DFT results

crystal	symmetry	case	theory	remark	result
arsenic selenide	C2/m	W in an interstitial position, each chemical potential set to the energy per atom of the pure element	HSE06 hybrid DFT	a lower state may be missing; an unsure finite-size correction; a hybrid suits this metal reservoir poorly; not checked against measurements	formation energy at the VBM for charge state +5 -0.73 eV
copper(I) oxide	Pn-3m	H in an interstitial position, at the chemical-potential limit giving the lowest formation energy, Δμ(H) = -0.78 eV (elemental reference)	r2SCAN with HSE06 band edges	not checked against measurements	formation energy at the VBM for charge state +1 0.85 eV; formation energy at the VBM for charge state 0 1.74 eV; formation energy at the VBM for charge state -1 3.39 eV; formation energy (EF = Eg/2) 1.74 eV
diamond (carbon)	-	Ti in an interstitial position, each chemical potential set to the energy per atom of the pure element	HSE06 hybrid DFT	a lower state may be missing; a hybrid suits this metal reservoir poorly; not checked against measurements	formation energy at the VBM for charge state +2 15.28 eV; formation energy at the VBM for charge state -2 25.17 eV
Pb2ZrTiO6	R3m	Zn on Pb's site, on the 3a site with 9 O neighbours at a mean 2.77 Å, in the growth that favours it most, with chemical potentials relative to the elements of -2.18 eV for Zn and -1.39 eV for Pb	r2SCAN with HSE06 band edges	not checked against measurements	formation energy at the VBM for charge state 0 1.49 eV; formation energy at the VBM for charge state -1 4.85 eV; formation energy at the VBM for charge state -2 7.85 eV; formation energy (EF = Eg/2) 1.49 eV
GaAl7N8	Cm	Zn at the Ga position, ordered phase of the alloy, optimal growth conditions for incorporation, chemical potentials of 0 eV (Zn) and -0.27 eV (Ga) relative to their elemental references	r2SCAN with HSE06 band edges + a polaron self-interaction correction	not checked against measurements	formation energy at the VBM for charge state 0 2.52 eV
ScAl7N8	Cm	W at the Al position, ordered alloy, 2a site coordinated by 4 N at an average distance of 1.91 Å, under the growth conditions most favorable for this defect, Δμ_W = 0 eV and Δμ_Al = -2.23 eV relative to the elemental phases	r2SCAN with HSE06 band edges	the host itself is unstable; the chemical potentials are unsure; not checked against measurements	formation energy at the VBM for charge state +2 -2.88 eV; formation energy at the VBM for charge state +1 -0.30 eV; formation energy at the VBM for charge state 0 3.42 eV; formation energy at the VBM for charge state -1 7.92 eV; formation energy at the VBM for charge state -2 12.78 eV; formation energy (EF = Eg/2) 2.37 eV
tetragonal BTO	P4mm	Si in an interstitial position, at the chemical-potential limit giving the lowest formation energy, Δμ(Si) = -0.39 eV (elemental reference)	r2SCAN with HSE06 band edges	the perfect host is probably unstable at 0 K; a lower state may be missing; not checked against measurements	formation energy at the VBM for charge state +4 -7.70 eV; formation energy (EF = Eg/2) -1.09 eV
diamond cubic silicon	Fd-3m	substitutional Zr atom, growth conditions chosen to minimise the dopant's formation energy, chemical potentials of -1.99 eV (Zr) and 0 eV (Si) referenced to the elements	r2SCAN with HSE06 band edges	not checked against measurements	formation energy at the VBM for charge state +2 3.68 eV; formation energy at the VBM for charge state 0 3.94 eV; formation energy at the VBM for charge state -1 5.62 eV; formation energy at the VBM for charge state -2 7.01 eV; formation energy (EF = Eg/2) 3.94 eV